Calculated properties

With HISS, we obtain for SrCuAgGeS₃Se (space group P1) (remark: doubtful: this method may have relaxed the cell to another structure than the given one) a calculated band gap Eg of 2.34 eV.

Calculations on Hf₄Nb₃ (space group I4/mmm) with hybrid DFT (HSE06) yield a D(E) averaged from about 0.2 eV below to about 0.2 eV above EF of 1.209 states/eV per atom.

Calculations on Bi₂TaNbO₈ (space group P2) with DFT (r2SCAN) yield an a of 5.269 Å, a cell parameter along the b axis of 5.650 Å, a lattice parameter c of 5.385 Å, a ρ_calc of 8.546 g/cm³, a mean nearest-neighbour distance of 2.002 Å and an angle β between the conventional lattice vectors a and c of 96.39 degrees.

Calculations on Sr₂CrO₂Cl₂ (space group I4/mmm) with DFT (r2SCAN) (remark: not the ground state; doubtful) yield an electron effective mass of 0.75 mₑ.

With PBEsol+SOC, we obtain for B19 MoRh (space group Pmma) a D(E) averaged from about 0.2 eV below to about 0.2 eV above EF of 0.773 states/eV per atom and an average vF of 5.138 10⁵ m/s.

Calculations on Rb₂Na₂ZrS₃Se (space group P1) with PET-OMat-S (machine-learned potential) yield a frequency of the lowest Γ-point optical mode (negative values denote imaginary frequencies) of 37.45 cm⁻¹.

Calculations on ordered PbSi₀.₂₅Ge₀.₇₅ (space group P3m1) (-0.75% (101̄0) biaxial strain) with hybrid DFT (HSE06) yield a volume per atom of 30.8 Å3/atom.

Calculations on BaCoIrO₆ (space group P312) with mBEEF yield a mixing energy relative to BaIr₂O₆ and BaCo₂O₆ in the P3̄1m structure of -84.88 meV per atom.